First-principles data

compound & symmetry & case & theory & remark & result \\
\hline
KHg2InBr8 & P-1 & - & r2SCAN+rVV10 & - & V_zz at the Hg nucleus -33.6 ×10²¹ V/m²; EFG asymmetry parameter η at the Hg site 0.61 \\
monolayer Bi2Se3 on MoSi2(110) & - & - & r2SCAN+rVV10 with HSE06 band edges & the sheet didn't stay whole; this method failed a lab check: a barrier's change between two contacts, against spectra & electron barrier height -0.879 eV \\
monoclinic zinc tungstate & - & F(O) defect, Wyckoff site 4g, x = 0.28, y = 0.39, z = 0.06, growth conditions minimizing the defect's E_form & r2SCAN with HSE06 band edges & further charges may be stable & ΔH_f (E_F = E_VBM + E_g/2) -0.86 eV \\
MoCoB & Pnma & - & r²SCAN & - & first (lowest) plasmon energy 23.94 eV; spectral width of the hyperbolic regime 0.00 eV \\
La₂GaN₃ & C2/c & Nᵢ defect, in equilibrium with the host's decomposition products & r2SCAN with HSE06 band edges & - & ΔE_f(q = +3) with the Fermi energy at the VBM -0.16 eV \\
La₃PdZn₃ & Imm2 & - & r²SCAN & - & V_zz at the Pd nucleus 14.5 ×10²¹ V/m²; EFG asymmetry parameter η at the Pd site 0.03; Pd NQCC (absolute value) 231 MHz; highest NQR transition frequency for Pd 69.2 MHz \\
monoclinic aluminum niobate & - & substitutional vanadium on the Nb site & r2SCAN with HSE06 band edges & - & number of unpaired electrons in the -2 charge state 2 \\
CuFeS₄ & P2/m & - & r2SCAN + spin-orbit coupling & - & Cu orbital magnetic moment (spin quantization axis along [1 0 −0.23]) 0.004 Bohr magnetons; Fe orbital magnetic moment (spin quantization axis along [1 0 −0.23]) 0.013 Bohr magnetons; orbital magnetic moment of copper with spins along the b axis 0.007 Bohr magnetons; orbital magnetic moment of iron with spins along the b axis 0.005 Bohr magnetons \\
Mn3SbTe3 & P63/m & - & r2SCAN + spin-orbit coupling & - & μ_orb of Mn (spins ∥ c) 0.041 Bohr magnetons; μ_orb of Sb (spins ∥ c) 0.053 Bohr magnetons; μ_orb of Te (spins ∥ c) 0.013 Bohr magnetons; Mn orbital moment for magnetization along the a axis 0.045 Bohr magnetons; Sb orbital moment for magnetization along the a axis 0.018 Bohr magnetons; Te orbital moment for magnetization along the a axis 0.005 Bohr magnetons \\
ferroelectric orthorhombic hafnia & - & Mn(Hf) defect & r2SCAN with HSE06 band edges & further charges may be stable & ε(+/0) − E_v 0.81 eV; E_c − ε(+/0) 5.28 eV; ε(0/−) − E_v 2.29 eV; E_c − ε(0/−) 3.79 eV; ε(−/2−) − E_v 3.12 eV; E_c − ε(−/2−) 2.96 eV \\
Ba₇Cl₂F₁₂ & P-6 & electrons & r2SCAN + spin-orbit coupling & - & absolute Seebeck coefficient S(T = 300 K) at doping level N = 1e+21 cm⁻³ -8 μV K⁻¹ \\
Sr₅Ge₂Sb & I4/mcm & - & r²SCAN & - & E_form -0.87 eV atom⁻¹ \\
Fe₃(H₂)₄(PO₄)₂ & P-1 & - & HSE & - & theoretical minimum direct energy gap 3.46 eV \\
Zr₃Ir₂PdAl₃ & P-62m & - & r²SCAN & - & V_zz at the Ir nucleus 44.7 ×10²¹ V/m²; EFG asymmetry parameter η at the Ir site 0.00 \\
NiAs₂O & C2/m & - & r²SCAN & - & average volume per atom 16.8 Å3/atom \\
YAuTe₂ & Ima2 & - & r2SCAN+rVV10 & - & V_zz at the Au nucleus 20.4 ×10²¹ V/m²; EFG asymmetry parameter η at the Au site 0.89; Au NQCC (absolute value) 270 MHz; highest NQR transition frequency for Au 152 MHz \\